We ran r2SCAN meta-GGA on NbVMn2 [Fm-3m] and found that its total magnetic moment per atom is 0.28 μB/atom.
We ran r2SCAN meta-GGA on Sc4MgIn3 [Pmma] and found that its total magnetic moment per atom is 0.00 μB/atom.
We ran r2SCAN+U on Li2MnSiO4 [Pc] and found that its total magnetic moment per atom is 0.00 μB/atom.
We ran r2SCAN meta-GGA on Sc12Ni5Al [Immm] and found that its total magnetic moment per atom is 0.00 μB/atom.
We ran r2SCAN meta-GGA on RhRuS4 [P2_1/c] and found that its total magnetic moment per atom is 0.00 μB/atom.
When CsNpV2O8 [C2/m] is calculated with r2SCAN meta-GGA, the total magnetic moment per atom is 0.17 μB/atom.
When Ag2AlGeSe4 [I-4] is calculated with r2SCAN+rVV10, the total magnetic moment per atom is 0.09 μB/atom.
We ran r2SCAN meta-GGA on Na2NpHfS4 [P2/m] and found that its total magnetic moment per atom is 0.00 μB/atom.
When Li2AlVO4 [P-1] is calculated with r2SCAN+U, the total magnetic moment per atom is 0.00 μB/atom.
When Mg2Ni7 [C2/m] is calculated with r2SCAN meta-GGA, the total magnetic moment per atom is 0.35 μB/atom.
When Co3AuSb12 [R-3] is calculated with r2SCAN+rVV10, the total magnetic moment per atom is 0.06 μB/atom.
When VIr2Zn2 [Cmmm] is calculated with r2SCAN meta-GGA, the total magnetic moment per atom is 0.00 μB/atom.